## CsAuS3 (space group C2/c), at 300 K
r²SCAN+rVV10 results
frequency at 50% cumulative lattice thermal conductivity for 100 nm grains: 32 cm^-1
frequency at 90% cumulative lattice thermal conductivity for 100 nm grains: 109 cm^-1